Computed values

According to r2SCAN+rVV10, In5P3S3 [Pmm2] has a phonon free energy F$_{ph}$(50 K) of 36 meV/atom, a phonon free energy F$_{ph}$(100 K) of 31 meV/atom, a phonon free energy F$_{ph}$(200 K) of 12 meV/atom, a phonon free energy F$_{ph}$(298 K) of -18 meV/atom, a phonon free energy F$_{ph}$(600 K) of -150 meV/atom and a phonon free energy F$_{ph}$(1000 K) of -385 meV/atom.